Computed values

Boltzmann equation in r²SCAN+rVV10 predicts that Li₅InS₄ in Pmmn has a fraction of the phonon thermal conductivity carried by interband tunneling at 300 K (r2SCAN BTE) of 7.87 %, a lattice thermal conductivity anisotropy ratio κ_max/κ_min at 300 K (BTE, r2SCAN) of 1.36, a smallest principal value of the lattice thermal conductivity tensor at 300 K from the Boltzmann transport equation with r²SCAN of 2.68 W m⁻¹ K⁻¹, a ⟨Γ/ω⟩ (phonon BTE, r2SCAN, 300 K) of 4.02 % and a mean κ_lat at T = 300 K obtained by solving the phonon Boltzmann equation with r2SCAN force constants of 3.07 W m⁻¹ K⁻¹.